DFT results

m-zirconium dioxide, Ir(Zr) defect, charge 0, spin 1/2, about C1 symmetry, nucleus: Zr with 7 O at 2.05 to 2.26 Å, 3.2 Å from the atom with the most spin
functional: HSE06
remark: hardly checked against measurements for such a metal; the isotropic part is numerically unsure by about 3 MHz; the isotropic part lacks core polarization
⁹¹Zr hyperfine interaction tensor eigenvalue closest to zero: -14.1 MHz
intermediate-magnitude principal value of the ⁹¹Zr hyperfine tensor: -15.0 MHz
largest-magnitude principal value of the ⁹¹Zr hyperfine tensor: -18.8 MHz